r2SCAN+rVV10 gives Rb2LiCrI6 (space group P-3m1) a V/N of 37 Å^3/atom.

r2SCAN+rVV10 gives HgNi2Te3 (space group P-3m1) a V/N of 22 Å^3/atom.